BaCrF₅ (P2₁2₁2₁) was studied in PBE+U, where its largest spin moment on one atom equals 2.910 μB. Au₄MnWO₆ (P1̄) was studied in r2SCAN meta-GGA, where its largest spin moment on one atom equals 2.910 μB. A 2D sheet of CrOCl (under an in-plane biaxial strain of +2.4%) was studied in RPBE+U, where its largest spin moment on one atom equals 3.038 μB, its energy relative to the unstrained cell equals 11.18 meV/atom and its mean in-plane stress, positive in tension equals 3.450 N/m. A sheet of MnBr2 was studied in DFT-LDA (remark: not the ground state), where its largest spin moment on one atom equals 4.436 μB. MnNiF₄ (Cmmm) (+2.25% equibiaxial strain in (100)) was studied in HSE06 hybrid DFT, where its largest spin moment on one atom equals 4.624 μB. MgCo₂O₃ (P3m1) was studied in AM05+U, where its largest spin moment on one atom equals 2.736 μB. Within DFT (PBE), Pd₁₄Ni₆Bi₇ (R3̄) is found to have a largest spin moment on one atom of 0.000 μB. Ho₂O₂Te (P3̄m1) (lattice fixed to that of Ho₂O₂Se) was studied in DFT (PBE), where its largest spin moment on one atom equals 3.764 μB.